Compound & System & Method & Remark & ¹¹⁵In quadrupole coupling C_Q (eQV_zz/h) [MHz] \\
\hline
amorphous InGaZnO4 (cooled at 270 K/ps) & In atom (bonded to 4 O; 3.42 Å from the defect) at interstitial H (charge +1; as a hydroxyl; nearest metals Zn at 2.4 Å, Zn at 2.5 Å, Ga at 2.6 Å, In at 2.8 Å and Zn at 2.8 Å) & LAK on r²SCAN geometries & such values missed their lab check, which had only other elements; a learned potential made the glass; includes a lasting rearrangement of the glass & 147 \\